1. Co3RbO6, (010) thin film, film thickness ~13 Å, plane indexed on the ordered lattice: DFT (r2SCAN) electronic density of states near the Fermi level (within about 0.2 eV) 0.310 states/eV per atom, spin polarization around the Fermi energy -99.73 %, largest local magnetic moment (spin contribution) 2.069 μ_B
2. WVTi(100) surface in P4/nmm, tetragonal, 7.7 Å slab: DFT (r2SCAN) electronic density of states near the Fermi level (within about 0.2 eV) 0.925 states/eV per atom